Calculated properties

1. BPSG dielectric containing three boron and two phosphorus atoms per 14 silicon atoms (represented by Si28B6P4O75), reaction Si-O + HBr → Si-Br + H-O of one molecule with one Si-O bond, one bond chosen as representative, 1.63 Å long, coordination 4 O at the attacked Si and 2 Si at the leaving O, angle at that O 141°: rev-vdW-DF2 on r2SCAN+rVV10 geometries (remark: the same calculation in r2SCAN+rVV10 missed its lab check on reaction energies; the glass is a bond-switching model) reaction energy ΔE referenced to the isolated molecule and the bare glass, negative if favorable 0.72 eV
2. attack of H2O2 on the Si-N bond of the silicon nitride model cluster Si(NH2)3-N(SiH3)2 in aqueous solution, cleaving it with the O-O bond of H2O2 preserved, with 3 extra explicit water molecules and 1 M etchant, via an associative route: ωB97M-V/C-PCM//B3LYP-D4 (remark: this method missed its lab check) G(reactant complex) − G(separated reactants) at 25 °C 17.9 kJ mol⁻¹, Gibbs free energy of the first transition state (Si-O bond formation) relative to the separated reactants at 25 °C 58.2 kJ mol⁻¹, G(first intermediate, adduct) − G(separated reactants) at 25 °C 1.6 kJ mol⁻¹, TS2 free energy referenced to the free reactants (H-transfer step, T = 25 °C) 23.7 kJ mol⁻¹, Gibbs free energy of the second intermediate (adduct) relative to the separated reactants at 25 °C 13.3 kJ mol⁻¹, TS3 free energy relative to the reactants at infinite separation (Si-O bond-forming step with H transfer, T = 25 °C) 51.8 kJ mol⁻¹
3. zincblende gallium arsenide, Mg–B complex (MgGa–BGa), charge -1, Cs symmetry, atom: the defect's B, with 4 As as neighbours: r2SCAN on-site IFC along the stiffest principal axis (rest of the lattice fixed) 10.6 eV/Å², second-largest eigenvalue of the single-atom Hessian (all other atoms frozen) 9.12 eV/Å², lowest eigenvalue of the single-atom Hessian (all other atoms frozen) 8.42 eV/Å²
4. beta-gallium oxide, vacancy–S complex (VO–SO), charge +1, spin 1/2, on the O site with 3 Ga at a mean 1.91 Å and the O site with 3 Ga at a mean 1.91 Å, about C1 symmetry, nucleus: Ga with 5 O at 1.90 to 2.05 Å, 3.43 Å from the atom with the most spin: r2SCAN on HSE06 geometries (remark: this charge is never the stable one; the isotropic part lacks core polarization; in a test radical the isotropic part was over 25% off the all-electron value) isotropic hf interaction constant a of ⁶⁹Ga 231 MHz, axial hyperfine coupling constant b of ⁶⁹Ga (with A∥ = a + 2b) 13.1 MHz
5. aqueous Si-Cl hydrolysis on post-halogen-etch Si (Si(SiH3)3-Cl cluster) with H3O⁺ as the acid, with 2 extra explicit water molecules and 1 M etchant, via an associative route: ωB97M-V/SMD//B3LYP-D4 (remark: this method missed its lab check; no saddle was found, so a constrained structure stands in for it; probably too high, as the hydronium must stay beside the bond) ΔE_elec of TS1 (Si-O formation) vs. separated reactants 11.9 kJ mol⁻¹, electronic energy of TS2 (Si-Cl bond cleavage and H transfer) relative to the separated reactants 37.0 kJ mol⁻¹
6. amorphous gallium-zinc oxide (1:2 Ga:Zn), Ga atom (bonded to 5 O; 3.54 Å from the defect) at an O vacancy (charge +2; the missing O was bonded to 1 Ga and 2 Zn; nearest metals Zn at 1.8 Å, Ga at 1.9 Å, Zn at 2.2 Å, Ga at 3.1 Å and Zn at 3.4 Å): r2SCAN (remark: not checked against measurements; a learned potential made the glass; includes a lasting rearrangement of the glass; without the cell's charged background, about 0.2 eV higher per unit of positive charge; with the core hole its sign may differ) Ga 1s BE shift (initial state only) vs. mean Ga BE of the defect-free film 0.07 eV, change in the atom's initial-state Ga 1s binding energy on introducing the defect 0.09 eV
7. zircon-type hafnium silicate, vacancy–P complex (VHf–PSi), charge state -3, C_2v symmetry: PBEsol at r2SCAN's lattice mean separation of the defect's phosphorus atom from 2 neighbouring oxygen atoms 1.506 angstrom
8. polar Pca2₁ phase of Hf0.5Zr0.5O2 with 3.12 cat.% Be and compensating vacancies on 1.56% of O sites, (001) film, -2% biaxial strain, Zr16Hf15BeO63 SQS cell, homogeneous polarization switching via Pbcm with O crossing the cation planes: LDA (remark: not checked against measurements) energy barrier for polarization reversal 118.2 meV per formula unit, reaction energy of polarization switching, E_final − E_initial, without dopant rearrangement 3.6 meV per formula unit, half of the polarisation reversal 2P_s along the c-axis 65.8 μC cm⁻²
9. H3PO4-promoted Si–O bond cleavage by water in the zirconium silicate cluster SiF3-OZr(OH)3 in aqueous solution, with 3 extra explicit water molecules and 1 M etchant, via an associative route: ωB97M-V/C-PCM//B3LYP-D4 (remark: this method missed its lab check; includes the metal's uptake of water; the metal may hold too few waters; forms with a further bridge, which can be much lower, were left out) G(reactant complex) − G(separated reactants) at 25 °C -55.8 kJ mol⁻¹, first transition-state Gibbs energy referenced to infinitely separated reactants (silicon–oxygen bond formation and 2 hydrogen transfers, 25 °C) -22.4 kJ mol⁻¹, G(first intermediate, adduct) − G(separated reactants) at 25 °C -49.6 kJ mol⁻¹, TS2 free energy referenced to the free reactants (H-transfer step, T = 25 °C) -30.7 kJ mol⁻¹, Gibbs free energy of the second intermediate (adduct) relative to the separated reactants at 25 °C -40.8 kJ mol⁻¹, Gibbs energy ΔG of the Si–O bond-breaking transition state TS3 at 25 °C referenced to infinitely separated reactants -19.0 kJ mol⁻¹
10. TiO2 glass, reaction Ti-O + CH3OH → Ti-OCH3 + H-O of one molecule with one Ti-O bond, one representative bond, d(Ti–O) = 1.97 Å, forming ∠Ti–O–Ti = 102° and 145°, attacked Ti bound to 6 O, leaving O to 3 Ti: transition-state theory on r2SCAN+rVV10 (remark: not checked against measurements; a learned potential made the glass; other bonds change too; may be several orders of magnitude too high; the search is unsure in glasses with a metal; includes the molecule's move from another atom, where it may react more easily; the attacked bond doesn't fully break; no tunnelling or back reaction) intrinsic rate constant at 25 °C with the molecule in place at the bond (log10 of the value in s⁻¹) -16.2
11. clean GaSb(110), etch step *GaBr + HBr(g) → *GaBr-Br + H (on 1 Sb), where Br is shared with Ga (HBr splitting its H-Br bond; once the site has reacted with 1 HBr), cell area 1.58 nm²: r2SCAN+rVV10 length of the newly formed Ga–Br bond in the product 2.50 angstrom
12. gas-phase CH4 activation by Mo(CH2CHCHCH2)2 through oxidative addition to yield MoH(CH2CHCHCH2)2(CH3): transition-state theory with Eckart tunneling on ωB97M-V//ωB97X-D3(BJ) (remark: this method missed its lab check on rates; one step's saddle wasn't found in DFT; needs a change of spin, so may be far slower; another path, which needs no crossing of spins, may set the rate; may be far slower at low pressure) base-10 logarithm of the high-pressure-limit probability of reaction per collision on the singlet potential energy surface at 100 °C -7.6, base-10 logarithm of the high-pressure-limit probability of reaction per collision on the singlet potential energy surface at 200 °C -7.1, base-10 logarithm of the high-pressure-limit probability of reaction per collision on the singlet potential energy surface at 300 °C -6.7, base-10 logarithm of the high-pressure-limit probability of reaction per collision on the singlet potential energy surface at 400 °C -6.4